Simulation summary

| formula | symmetry | case | theory | remark | result |
|---|---|---|---|---|---|
| rutile MgF2 | - | point defect Fe_i, Δμi = 0 for all elements, relative to the elemental phases | HSE | a lower state may be missing; a hybrid suits this metal reservoir poorly; not checked against measurements | formation energy with Fermi level in mid gap 2.14 eV; most stable charge with Fermi level in mid gap 2 e; formation energy with Fermi level at valence band top (charge +3) -9.84 eV; formation energy with Fermi level at valence band top (charge +2) -7.33 eV; formation energy with Fermi level at valence band top (charge +1) -1.25 eV |
| YAl3N4 | Cm | Br on N's site, an ordered alloy, on the 2a site with 4 Al neighbours at a mean 2.02 Å, with the pure elements as reservoirs | r2SCAN with HSE06 band edges | a lower state may be missing; not converged with the cell's size; not checked against measurements | formation energy with Fermi level in mid gap 0.23 eV; most stable charge with Fermi level in mid gap 2 e |
| luzonite Ga3AlAs4 | P-43m | interstitial Mn, an ordered alloy, with the pure elements as reservoirs | r2SCAN with HSE06 band edges | a lower state may be missing; not checked against measurements | formation energy with Fermi level in mid gap 1.67 eV; most stable charge with Fermi level in mid gap 2 e |
| Ge4Se3S | P-1 | K on Ge's site, an ordered alloy, on the 2i site with 1 S + 2 Se neighbours at a mean 2.53 Å, with the pure elements as reservoirs | HSE | not checked against measurements | formation energy with Fermi level in mid gap -1.71 eV; most stable charge with Fermi level in mid gap -1 e; formation energy with Fermi level at valence band top (charge -1) -0.97 eV |
| monoclinic Al7 B1 N8 | Cm | point defect Mo_i, ordered compound, μi set to the pure elements | rev-vdW-DF2 with HSE06 band edges | a lower state may be missing; not checked against measurements | formation energy with Fermi level in mid gap 4.65 eV; most stable charge with Fermi level in mid gap 0.00 e |
| cubic Al3 In1 P4 | P-43m | point defect Ta_In, ordered compound, μi set to the pure elements | r2SCAN with HSE06 band edges | not checked against measurements | formation energy with Fermi level in mid gap 1.70 eV; most stable charge with Fermi level in mid gap 1 e |
| HfZrO4 | Cmmm | interstitial Ar, with the pure elements as reservoirs | HSE | a lower state may be missing; not checked against measurements | formation energy with Fermi level in mid gap 6.50 eV; most stable charge with Fermi level in mid gap 0.00 e; formation energy with Fermi level at valence band top (charge 0) 6.50 eV |
| cubic Al1 As8 Ga7 | F-43m | point defect Re_Ga, ordered-alloy cell, site 4a, As coordination number 4, mean distance to these As atoms 2.46 Å, with elemental reference states as the atomic chemical potentials | HSE | a hybrid suits this metal reservoir poorly; not checked against measurements | formation energy with Fermi level in mid gap 3.18 eV; most stable charge with Fermi level in mid gap 0.00 e; formation energy with Fermi level at valence band top (charge +1) 2.87 eV; formation energy with Fermi level at valence band top (charge 0) 3.18 eV |